DFT results

1. P1 S5 Sc7 (Cmcm): r²SCAN avg. Bader vol. (Sc) 11.9 Å^3, avg. Bader vol. (P) 30.2 Å^3, avg. Bader vol. (S) 24.5 Å^3
2. Fe1 Ni3 (I4/mmm): r²SCAN magnetic polarization J 1.37 T, spin polarization ratio at the Fermi level -72 % [expt.: Fe1 Ni3 (Cu3Au type, Pm-3m): saturation magnetisation = 1.257 T (ordered, approximate)]
3. Ac1 Bi1 Cs2 S4 (P2/m): r2SCAN+rVV10 energy separation ΔE to the next valence band 0.42 eV
4. Ge1 Ni2 Ti1 (Fm-3m): r²SCAN average partial charge on nickel by Bader partitioning -0.52 e, average partial charge on titanium by Bader partitioning 1.39 e, average partial charge on germanium by Bader partitioning -0.36 e
5. H2 Rb1 Sb1 Zn2 (Cmcm): r²SCAN hole mass along the a-axis 0.44 m₀, hole effective mass along b 1.5 m₀, effective hole mass along the crystallographic c axis 1.7 m₀
6. CaBiO3 (C2/m): r2SCAN shifted to the HSE06 gap n(589 nm) at 18° from the a axis 3.04, n<sub>b</sub>(589 nm) 3.11, refractive index at 589 nm at 52° to the c axis 3.87
7. C14H10Cl4FeO2S7 (P-1): r2SCAN+rVV10 electron occupation of the 2p subshell per oxygen atom 4.0, band center ε_2p − E<sub>VBM</sub> of occupied O states -5.81 eV, electron occupation of the 3p subshell per sulfur atom 3.7, band center ε_3p − E<sub>VBM</sub> of occupied S states -4.59 eV, electron occupation of the 3p subshell per chlorine atom 5.5, band center ε_3p − E<sub>VBM</sub> of occupied Cl states -3.00 eV
8. Ir1 Na3 O6 Sc2 (C2/m): r²SCAN electron mass in a direction 18° away from the perpendicular to the b–c plane 2.0 m₀, effective electron mass in the b direction 3.8 m₀, electron effective mass along a direction 18° from [001] 4.0 m₀
9. Dy1 O8 Rb3 Ta2 (P-3m1): r²SCAN electron effective mass 0.50 m₀
10. C15H14O7 (P21): r2SCAN+rVV10 d<sub>NN</sub>(C–H) 1.09 Å, d<sub>NN</sub>(C–O) 1.20 Å, smallest carbon–carbon separation d<sub>min</sub> 1.36 Å
11. Ir2PdZn9 (P4/mmm): r²SCAN (remark: metallic, and in good metals electrons carry most of the heat) bulk modulus divided by modulus of rigidity 2.89, longitudinal sound velocity v<sub>L</sub> 4.52 km s⁻¹, shear-wave speed c<sub>s</sub> 2.20 km s⁻¹, Debye velocity 2.47 km s⁻¹, Debye temp. 308 K, minimum lattice thermal conductivity 0.87 W/m·K
12. Mn1 Pd9 Zn2 (P4/mmm): r²SCAN incompressibility 167 GPa